Computed values

CsCl-type OsAl(110) surface, 8.5 Å film by r2SCAN meta-GGA → mean NN distance 2.572 Å, z_max − z_min of the slab's atomic positions 6.404 Å, min. internuclear distance 2.561 Å